DFT results

MoNbSi2C4 in P3m1
functional: BEEF-vdW
average DOS within approximately ±0.4 eV of the Fermi level: 0.479 states/eV per atom

K3F2Br in Immm, (100) slab, 8.5 Å thick film
functional: WC
specific surface energy: 0.33 J/m²

SnSb2Te4 in R-3m, Sc atom occupying a Sb lattice site, sublattice concentration 1/8
functional: LDA
computed largest spacing between adjacent energy levels near the Fermi level: 0.512 eV
computed highest occupied to lowest unoccupied eigenvalue gap: 0.512 eV

ordered La3Sb0.5As1.5Bi in C2
functional: PET-OMAD-S (machine-learned potential)
G_VRH: 14.12 GPa
E_Hill: 38.87 GPa
highest zone-center phonon frequency of the computed cell: 135.4 cm-1
ΔH_mix relative to La6SbBi5 (C2/m) and La6SbAs5 (C2/m): 10.93 meV per atom
Poisson's ratio from the Hill-averaged bulk and shear moduli: 0.377
polycrystalline longitudinal elastic wave velocity vl: 3.217 km s⁻¹

Cr3Si in Pm-3n, Fe atom occupying a Si lattice site, sublattice concentration 1/8
functional: r2SCAN
a-axis lattice constant: 4.484 Å
mean distance between the dopant and its 12 nearest neighbours: 2.509 Å
per-atom volume change ΔV/V0: 0.271 %

Sn2ReMoS8 in P-6m2, Bi atom occupying a Mo lattice site, sublattice concentration 1/4
functional: TASK
remark: doubtful: the cells may differ in a second way, such as a distortion that only some of them made, so their differences needn't come from the stated change
average DOS within approximately ±0.4 eV of the Fermi level: 0.176 states/eV per atom

AlCuNiZr in P-6m2, (11-20) slab, 8.3 Å thick film
functional: HSE06
average DOS within approximately ±0.2 eV of the Fermi level: 0.599 states/eV per atom

La2CaP in R-3m, (11-20) slab, 6.0 Å thick film
functional: r2SCAN+SOC
computed band-gap energy: 0.00 eV

In2PdCa in Cmcm, (001) slab, 15.5 Å thick film
functional: r2SCAN
specific surface energy: 1.13 J/m²

InGeI3 in Cmcm, neutral I-site vacancy (site 2 of 2), supercell size: 30 atoms
functional: HSE06
computed largest spacing between adjacent energy levels near the Fermi level: 2.014 eV
computed highest occupied to lowest unoccupied eigenvalue gap: 0.000 eV

Ti4Mo3Al9 in P4/mmm, W substituting for Ti (site 2 of 3), 1 in 8
functional: r2SCAN-L
average DOS within approximately ±0.4 eV of the Fermi level: 0.602 states/eV per atom

ordered In0.25Al0.75P0.25As0.75 in Pmm2, Ga atom occupying an Al lattice site (site 3 of 3), sublattice concentration 1/12
functional: r2SCAN
ΔE_sub: 0.44 eV